{"compound": "anatase TiO2", "space_group": "I4_1/amd, #141", "system": "Cr on the Ti site, charge +1, spin 1/2, about Cs symmetry, nucleus: Ti with 6 O at 1.87 to 2.02 Å, 3.0 Å from the atom with the most spin, mean of 2 alike", "method": "DFT-HSE06", "remark": "not checked against measurements", "⁴⁷Ti quadrupolar coupling constant [MHz]": 10.9, "asymmetry parameter η": 0.23}
{"compound": "tetragonal SrTiO3", "space_group": "I4/mcm", "system": "Pd on Ti's site, charge -1, spin 1/2, about C1 symmetry, nucleus: Ti with 6 O at 1.80 to 2.06 Å, 3.91 Å from the atom with the most spin", "method": "DFT-HSE06", "remark": "not checked against measurements; some of the distortion may be the host's own", "⁴⁷Ti quadrupolar coupling constant [MHz]": -26.5, "asymmetry parameter η": 0.14}